Simulation summary

compound	functional	remark	electronic reaction energy [eV]	reaction free energy with each gas at 1 bar (200 °C) [eV]	reaction free energy with each gas at 1 bar (300 °C) [eV]	reaction free energy with each gas at 1 bar (400 °C) [eV]
the reaction RuO4(g) + 4/5 Si2H6(g) → Ru(s) + 8/5 SiO(g) + 12/5 H2O(g)	RPBE//rev-vdW-DF2	this method missed its lab check, putting depositions too far uphill	-3.91	-5.16	-5.48	-5.79
the reaction Mo(PF3)6(g) + 12 (CH3)3CNH2(g) → Mo(s) + 12 CH3C(CH2)CH3(g) + 6 N2(g) + 6 PH3(g) + 18 HF(g)	r2SCAN+rVV10//rev-vdW-DF2	this method missed its lab check, putting depositions too far uphill	33.93	8.82	4.36	-0.12